crystal, symmetry, functional, remark, magnetic moment per atom [μ_B/atom], observed
Zr3BeP2, Pnma, r²SCAN, -, 0.00, -
PrAlGe2, "P-3m1, #164", r²SCAN, 4f moments left out, 0.00, -
A15 Nb3Au, -, r²SCAN+rVV10, the magnetic order is undecided, 0.15, -
Ti8C2N3, "C2/m, #12", PBEsol, -, 0.00, -
Co8Si, "I4/mmm, #139", r²SCAN, -, 1.54, -
CoPSe, "Pbca, #61", PBEsol, -, 0.00, -
LaPt5Ge2, "Immm, #71", r²SCAN, -, 0.00, -
SrAu2SiSe4, "C2221, #20", r²SCAN+rVV10, -, 0.00, -
Nb20Ge14C, "P-31m, #162", r²SCAN, -, 0.00, -
GeTe2, I4/mcm, r²SCAN+rVV10, -, 0.00, -
Cu3AsTe4, Cm, r²SCAN+rVV10, -, 0.00, -
L12 VAl3, -, r²SCAN, -, 0.00, -
Li2MgSiO4, "Pc, #7", r²SCAN, -, 0.00, -
CaBe2N2, "P-3m1, #164", r²SCAN, -, 0.00, -
Ge2P2Se5, "P-3m1, #164", HSE06+D3, -, 0.00, -
Ti8C4O3, "R-3m, #166", r²SCAN, -, 0.00, -
Ca2MnWO6, P21/c, r²SCAN+U, -, 0.00, -
Cu3SbS4, "P-43m, #215", r²SCAN, -, 0.00, -
InSi6Te8, "R-3, #148", r²SCAN+rVV10, -, 0.00, -
half-Heusler VCoSb, -, r²SCAN, -, 0.33, saturation moment per atom = 0.06 μB (C1_b half-Heusler)
Rh2CrIn, "Fm-3m, #225", r²SCAN, -, 0.00, -
KV8O14, Pmc21, r²SCAN, the magnetic order is undecided, 0.00, -
PtSnSi, R-3m, r²SCAN, -, 0.00, -
ZrTiGe, I4/mmm, r²SCAN, -, 0.00, -
Nd2Pd21As6, "Fm-3m, #225", r²SCAN, 4f moments left out, 0.00, -
MgInGaS4, "I-4, #82", r²SCAN+rVV10, -, 0.00, -
TiNi4Ga3, "Im-3m, #229", r²SCAN, -, 0.00, -
Hg5TeS4, "I-4m2, #119", r²SCAN+rVV10, -, 0.00, -
CaLaMg, "P4/nmm, #129", r²SCAN+rVV10, the magnetic order is undecided, 0.00, -
La4Rh2Br3, "P-3m1, #164", optB86b-vdW, -, 0.00, -
Mg16Zn16SeS31, "Imm2, #44", r²SCANh, -, 0.00, -
Y4CdS2, "Cmcm, #63", r²SCAN, -, 0.00, -